DFT results

rev-vdW-DF2//r2SCAN+rVV10 gives trisilylamine adsorbed on fluorinated β-Ga2O3(010), with 2.9 terminal F and 8.7 bridging F per nm² (coverage 0.73 × 10¹⁴ cm⁻², molecular state) (remark: not checked against measurements; the surface is metastable, as it has a lower form; at best metastable, as a reacted form is lower in r2SCAN+rVV10) an E_slab+ads − E_slab − E_ads,free of -1.10 eV.
optB88-vdW//rev-vdW-DF2 predicts that SiH3Cl* on Si-terminated CoSi2(111) (remark: the same calculation in rev-vdW-DF2 missed its lab check) has a chemisorption or physisorption energy (negative if bound) of -0.36 eV and a formation energy referenced to gas-phase SiH4, HCl and H2 of -1.15 eV.
r2SCAN+rVV10 gives Mo(NtBu)2(NMe2)2 adsorbed on amorphous Al2O3 with 7.2 OH per nm² (coverage 0.45 × 10¹⁴ cm⁻², molecular state) (remark: not checked against measurements; one small patch, and a learned potential made the glass; the surface is metastable, as it has a lower form; at best metastable, as a reacted form is lower in r2SCAN+rVV10; a bond of the surface opens) an E_slab+ads − E_slab − E_ads,free of -1.74 eV.
CCSD(T)-corrected RPA+rSE//r2SCAN+rVV10 predicts that Mo(CO)6 on the 2×1 reconstructed Si(100) surface terminated by one Cl per dimer atom (coverage 0.85 × 10¹⁴ cm⁻², molecular state) (remark: not checked against measurements) has an E_slab+ads − E_slab − E_ads,free of -0.33 eV.
RPBE predicts that atomic N adsorbed on bare Cu(100) (coverage 0.99 per nm²) (remark: the same calculation in r2SCAN+rVV10 missed its lab check) has an E_slab+ads − E_slab − E_ads,free of -4.20 eV and an adsorption energy relative to ½ N2 of 0.86 eV.
ωB97M-V//r2SCAN+rVV10 gives the B2H6/MgO(100) adsorption system with a bare substrate (coverage 0.71 × 10¹⁴ cm⁻², molecular state) (remark: not checked against measurements; at best metastable, as a reacted form is lower in r2SCAN+rVV10) an E_slab+ads − E_slab − E_ads,free of -0.33 eV.
optB88-vdW//rev-vdW-DF2 predicts that SiBr3CH3 adsorbed on Si-terminated NbSi2(10-12) (remark: the same calculation in rev-vdW-DF2 missed its lab check) has a chemisorption or physisorption energy (negative if bound) of -0.56 eV and a formation energy relative to CH4(g), SiH4(g), HBr(g) and H2(g) of -2.88 eV.
rev-vdW-DF2 predicts that SiH3Cl adsorbed on Co/Si-terminated CoSi(100) (remark: this method missed its lab check) has a chemisorption or physisorption energy (negative if bound) of -1.57 eV and a formation energy referenced to gas-phase SiH4, HCl and H2 of -2.32 eV.
rev-vdW-DF2//r2SCAN+rVV10 gives N2H4 adsorbed on amorphous HfO2 with 6.7 OH per nm² (coverage 0.84 per nm², intact) (remark: not checked against measurements; one small patch, and a learned potential made the glass) an E_slab+ads − E_slab − E_ads,free of -1.28 eV.
ωB97M-V//r2SCAN+rVV10 gives N2H4 adsorbed on chlorinated rutile TiO2(110), with 2.6 terminal Cl and 2.6 bridging Cl per nm² (coverage 0.87 per nm², intact) (remark: not checked against measurements; depends on the slab's thickness) an E_slab+ads − E_slab − E_ads,free of -2.29 eV.
ωB97M-V//r2SCAN+rVV10 gives bis(N,N'-diisopropylacetamidinato)iron adsorbed on α-cristobalite SiO2(101) with 4.9 single silanols per nm² (coverage 0.61 × 10¹⁴ cm⁻², molecular state) (remark: the same calculation in r2SCAN+rVV10 missed its lab check) an E_slab+ads − E_slab − E_ads,free of -1.35 eV.
optB88-vdW//rev-vdW-DF2 predicts that RuO4 adsorbed on Al-terminated RuAl(100) (remark: the same calculation in rev-vdW-DF2 missed its lab check; the surface itself rearranges) has a chemisorption or physisorption energy (negative if bound) of -8.34 eV and an E_f [reference phases: Ru(s), H2O(g), H2(g)] of -2.25 eV.
r2SCAN+rVV10 predicts that the β-Si3N4(0001) surface bearing 6.0 NH2 and 6.0 NH per nm², with adsorbed AlCl3 (coverage 0.67 × 10¹⁴ cm⁻², molecular state) (remark: not checked against measurements; counts from the monomer, though the vapour can be largely dimers) has an E_slab+ads − E_slab − E_ads,free of -2.40 eV.
RPBE//rev-vdW-DF2 predicts that MeCpH adsorbed on Sc/Si-terminated ScSi(010) (axes c < a < b) (MeCpH: 1-methylcyclopentadiene) (remark: the same calculation in rev-vdW-DF2 missed its lab check) has a chemisorption or physisorption energy (negative if bound) of -0.23 eV and an E_f (vs. CH4(g), H2(g)) of 6.90 eV.
RPBE-D3//r2SCAN+rVV10 predicts that SiHMe3 adsorbed on Ge(100)-(2×1), with one H on each dimer atom (coverage 0.78 × 10¹⁴ cm⁻², molecular state) (remark: not checked against measurements) has an E_slab+ads − E_slab − E_ads,free of -0.32 eV.
r2SCAN+rVV10 predicts that ZrCp(NMe2)3 adsorbed on a free monolayer of h-BN (coverage 0.74 per nm², intact) (remark: not checked against measurements) has an E_slab+ads − E_slab − E_ads,free of -0.68 eV.
optB88-vdW//rev-vdW-DF2 predicts that MoBr4 adsorbed on Br-precovered Mo(110) with 5.3 Br atoms per nm² (1.12 nm² surface supercell) (remark: the same calculation in rev-vdW-DF2 missed its lab check on clean surfaces; it may split as it lands) has a chemisorption or physisorption energy (negative if bound) of -3.40 eV.
HSE06-D3//r2SCAN+rVV10 gives O3 adsorbed on hydroxylated hexagonal La2O3(0001) with 10.0 OH per nm² (coverage 0.83 × 10¹⁴ cm⁻², molecular state) (remark: not checked against measurements; one of several forms of this termination; the surface is metastable, as it has a lower form) an E_slab+ads − E_slab − E_ads,free of -1.23 eV.
RPBE-D3//r2SCAN+rVV10 predicts that HfCp(NMe2)3 adsorbed on fluorinated monoclinic ZrO2(-111), with 18.0 F per nm² (coverage 0.75 per nm², intact) (remark: not checked against measurements; the surface is metastable, as it has a lower form; a bond of the surface opens) has an E_slab+ads − E_slab − E_ads,free of -1.83 eV.
optB88-vdW//rev-vdW-DF2 gives Cu-precovered (21.9 nm⁻²), Al-terminated θ-CuAl2(001) with adsorbed Al(CH3)2Cl (1.46 nm² surface supercell) (remark: the same calculation in rev-vdW-DF2 missed its lab check on clean surfaces; the surface itself rearranges; the layer rearranges into a lower form than its reference; an adsorbed state may be short-lived; it may split as it lands; the layer has a lower arrangement that the search missed; the layer is metastable) a chemisorption or physisorption energy (negative if bound) of -1.65 eV and a change in adsorption energy relative to the clean surface (positive = weaker binding) of -0.26 eV.
HSE06-D3//r2SCAN+rVV10 gives MoCl5 on the wurtzite ZnO(10-10) facet, hydroxylated with 3.0 terminal and 3.0 bridging OH per nm² and carrying 3.0 H2O per nm² (coverage 0.75 × 10¹⁴ cm⁻², molecular state) (remark: not checked against measurements; at best metastable, as a reacted form is lower in r2SCAN+rVV10; a bond of the surface opens) an E_slab+ads − E_slab − E_ads,free of -3.04 eV.
RPBE//rev-vdW-DF2 gives CH3C(O)NCH2 adsorbed on Ru(0001) (remark: the same calculation in rev-vdW-DF2 missed its lab check) a chemisorption or physisorption energy (negative if bound) of -1.54 eV and a formation energy relative to CH4(g), NH3(g), H2O(g) and H2(g) of 3.81 eV.
vdW-DF2 predicts that (3-aminopropyl)triethoxysilane adsorbed on TiN(111), with a full layer of O in the places of the next N (coverage 0.68 × 10¹⁴ cm⁻², molecular state) (remark: not checked against measurements; an idealized termination; a bond of the surface opens) has an E_slab+ads − E_slab − E_ads,free of -2.31 eV.
r2SCAN+rVV10//rev-vdW-DF2 predicts that HCl adsorbed on Al/Ni-terminated NiAl(110) precovered with 8.5 Cl per nm² (0.94 nm² cell) (remark: the same calculation in rev-vdW-DF2 missed its lab check on clean surfaces) has a chemisorption or physisorption energy (negative if bound) of -0.15 eV and a change in adsorption energy relative to the clean surface (positive = weaker binding) of 0.09 eV.
r2SCAN+rVV10 predicts that Ti(OtBu)4 adsorbed on bare C54-TiSi2(001) (coverage 0.64 × 10¹⁴ cm⁻², molecular state) (remark: not checked against measurements; partly dissociated, with a bond stretched by over 18%; the thin slab distorts; the surface is metastable, as it has a lower form) has an E_slab+ads − E_slab − E_ads,free of -3.12 eV.
optB88-vdW//rev-vdW-DF2 predicts that AlHCl2 adsorbed on Al/Sc-terminated Al3Sc(111) (remark: the same calculation in rev-vdW-DF2 missed its lab check) has a chemisorption or physisorption energy (negative if bound) of -1.73 eV and an E_f [reference phases: Al(s), HCl(g), H2(g)] of -3.64 eV.
optB88-vdW//rev-vdW-DF2 gives cyclo[CH2CH2CH2CH2CH2] on the Si termination of tetragonal MoSi2(112) (remark: the same calculation in rev-vdW-DF2 missed its lab check) a chemisorption or physisorption energy (negative if bound) of -0.52 eV and an E_f (vs. CH4(g), H2(g)) of 2.96 eV.
HSE06-D3//r2SCAN+rVV10 predicts that hexafluorobutadiene adsorbed on 4H-SiC(0001), with one OH on each top Si atom (coverage 1.02 × 10¹⁴ cm⁻², molecular state) (remark: not checked against measurements; an idealized termination) has an E_slab+ads − E_slab − E_ads,free of -0.36 eV.
RPA@PBEsol//r2SCAN+rVV10 gives RuCp2 adsorbed on bare W(110) (coverage 0.88 per nm², intact) (remark: not checked against measurements; the RPA's k-mesh may be too coarse; partly dissociated, with a bond stretched by over 18%) an E_slab+ads − E_slab − E_ads,free of -2.31 eV.
r2SCAN+rVV10 predicts that HfCp(NMe2)3 adsorbed on a free monolayer of MoS2, with one top S in 16 missing (coverage 0.72 × 10¹⁴ cm⁻², molecular state) (remark: not checked against measurements; the gap nearly closes, so it's sensitive to the cell and method) has an E_slab+ads − E_slab − E_ads,free of -0.86 eV.
r2SCAN+rVV10 gives CF2 on GaN(0001), top Ga atoms three-quarters OH-terminated and one-quarter H2O-terminated (coverage 0.95 × 10¹⁴ cm⁻², molecular state) (remark: not checked against measurements; the slab has an unscreened polarization field; the surface is metastable, as it has a lower form; at best metastable, as a reacted form is lower in r2SCAN+rVV10) an E_slab+ads − E_slab − E_ads,free of -0.72 eV.
rev-vdW-DF2 predicts that HCl on an initially clean (010) face of NiSi, orthorhombic Pnma cell, shortest axis b (coverage 0.89 × 10¹⁴ cm⁻², molecular state) (remark: not checked against measurements; the thin slab distorts; the surface is metastable, as it has a lower form; at best metastable, as a reacted form is lower in r2SCAN+rVV10) has an E_slab+ads − E_slab − E_ads,free of -0.19 eV.